Task: estimate the DFT (r2SCAN) result for the Si dangling bond with one Ge, one O and one Si neighbour near the interface of HfO$_2$/SiO$_2$ on (001)-oriented Si$_{0.75}$Ge$_{0.25}$ strained to Si (0.6 Å into the Si0.75Ge0.25 from interface 1, the upper (001) face of Si0.75Ge0.25 against SiO2, total charge 0, reaction: Si-H + H2O → Si-OH + H2) (remark: one path at one site in one model; the products have a lower arrangement; not checked against measurements).
Answer: energy of the final configuration relative to an isolated uncharged passivated centre and one H$_2$O molecule in vacuum 0.18 eV